compound	symmetry	case	functional	remark	electron affinity [eV]	lab value
stishovite (SiO2)	P42/mnm	(100) surface, 8.4 Å film	DFT (LDA)	-	4.19	SiO2 (amorphous): electron affinity 0.9 eV (300 K, approximate)
Ge₄S₂SeTe	Cm	2D slab, thickness 1 layer	DFT (LDA)	doubtful	4.06	-
R8 Si	R-3	(10-10) surface, 6.1 Å film, hydrogen-capped	PW91	-	3.62	-
CrOCl	Pmmn	2D slab, 2L	LDA+U	-	5.31	-
Pb₂SSe (11-20) surface	R-3m	thickness t = 4.3 Å	DFT-PBE	-	3.15	-
Si3C2Ge	Imm2	(100) surface, 9.6 Å film	DFT (r2SCAN)	-	4.78	-
Li₂CdZnP₂ (11-20) surface	R3m	thickness t = 6.3 Å	PBE0@PBE	-	2.96	-
wurtzite AlP	P63mc	(11-20) surface, 7.8 Å film	DFT (LDA)	-	4.12	-
WSSe	R3m	2D slab, 2L	PBE+D3(BJ)	doubtful	3.28	-
metacinnabar (HgS)	-	(110) face, thickness t = 16.7 Å	hybrid DFT (HSE06)	-	5.04	-
Ba₃In₂O₆ (101) surface	I4/mmm	thickness t = 12.3 Å	DFT-PBE	-	3.07	-
rock-salt NaCl	Fm-3m	(001) surface, 11.2 Å film	PBE0@PBE	-	0.99	NaCl (rock salt, Fm-3m): electron affinity 0.5 eV (single crystal, from lowering of Na work function at Na colloids in NaCl, photoconductivity versus photoemission threshold)
zinc-blende AlN (110) surface	-	thickness t = 9.3 Å	RPBE	-	2.93	AlN (P63mc): electron affinity 1.9 eV
InSb	-	film, in (10-10) orientation,, t ≈ 12 Å, outermost Sb atoms replaced with As	PBE+D3	-	4.12	-
Cd₂AsCl (11-20) surface	P3m1	thickness t = 4.5 Å	r2SCAN+D3(BJ)	-	3.61	-
tolbachite (CuCl₂)	C2/m	2D slab, 2L	r2SCAN+D3(BJ)	-	6.36	-